Within DFT-PBEsol, TiAlBr2Cl4 [P-1] is found to have a volume of 22 Å³ per atom.

Within DFT-PBEsol, IrSn2Pb2 intermetallic [Pnc2, #30] is found to have a volume of 24 Å³ per atom.